Computed values

DFT-HSE06 gives Ta on Hf's site near the interface of amorphous HfO2 on amorphous InGaZn4O7 (0.8 Å into the amorphous HfO2 from interface 1, at a site bonded to 5 O) (remark: one site in one model; shallow levels aren't counted; includes a wider rearrangement of the stack) a stable charge across the gap of amorphous InGaZn4O7 of 1 e.